Calculated properties

r2SCAN on HSE06 geometries predicts that Si-site Tc in 4H-CSi (4H polytype, charge +1, spin 1, on the quasi-cubic site of Si, about C3v symmetry, nucleus: C with 4 Si at 1.88 to 1.89 Å, 4.81 Å from the atom with the most spin, mean of 3 alike) (remark: in a test radical the isotropic part was over 25% off the all-electron value) has a ¹³C Fermi contact term a of 1.45 MHz and an axial component b of the carbon-13 hyperfine tensor (A∥ = a + 2b) of 0.41 MHz.
PBEsol on HSE06 geometries predicts that a substitutional Pt atom in diamond (C) (charge -2, spin 1, about C3v symmetry, nucleus: C with 4 C at 1.54 to 1.57 Å, 2.91 Å from the atom with the most spin, mean of 6 alike) (remark: the ground state is unsure) has a ¹³C Fermi contact term a of 8.61 MHz, an axial component b of the carbon-13 hyperfine tensor (A∥ = a + 2b) of 0.52 MHz and an atomic spin population (Voronoi partitioning) of 0.014 electrons.